DFT results

Compound & Space group & Case & Method & Result \\
\hline
CuAu-ordered GaAlAs2 & P-4m2 & Se substituting for As, 1 in 16 & SevenNet-0 (machine-learned potential) & substitutional energy -0.4 eV \\
Ba$_{2}$CaOsO$_{6}$ & Fm-3m & neutral barium vacancy (VBa), 30-atom cell, chemical potentials of the pure elements & PET-OMat-S (machine-learned potential) & energy of formation 5.4 eV \\